At the linear response in r²SCAN level, CaF2-type CoSi2 shows an electron-phonon coupling λ of 0.39.

According to r2SCAN meta-GGA, Sc4HfN4 (#166) has a formation energy of -1.91 eV per atom.

According to r2SCAN meta-GGA, orthorhombic WP has a density of 12.27 g/cm³, an energy above competing phases of 34 meV/atom, a cohesive energy of 6.07 eV/atom and a states at Fermi level of 0.37 per eV per atom. When WP (Pnma) is measured, the density is 12.06 g/cm³ (MnP type, direct density measurement).

At the r2SCAN meta-GGA level, Ni7PdSi8 (#2) shows a shear modulus of 84 GPa and a Young's modulus of 219 GPa.

At the r2SCAN meta-GGA level, SnAs4O12 (Pbcn) shows a calculated least direct gap of 3.04 eV.

At the r²SCAN with the coupling to phonons level, ErZn2 (Imma) shows a Sommerfeld coefficient γ in r2SCAN of 4.76 mJ/(mol K²).

At the r2SCAN meta-GGA level, AgAsS (Pnma) shows a shear modulus of 13 GPa and a Young's modulus of 36 GPa.

According to r²SCAN+U, Ni2Mn3O8 (#31) has a shear modulus of 73 GPa and a Young's modulus of 192 GPa.

According to r²SCAN+rVV10, LaRhAl6 (#123) has a shear modulus of 57 GPa and a Young's modulus of 142 GPa.

At the r2SCAN meta-GGA level, Hf2Nb2C3 (#166) shows a density of 10.40 g/cm³, an energy above competing phases of 8 meV/atom, a cohesive energy of 7.80 eV/atom and a states at Fermi level of 0.24 per eV per atom.

At the r2SCAN meta-GGA level, YZrN2 (#166) shows a formation energy of -1.97 eV per atom.

At the HSE06 hybrid DFT level, HgZn3S4 (#31) shows a calculated least direct gap of 2.39 eV, a density of 5.12 g/cm³ and an energy above competing phases of 8 meV/atom.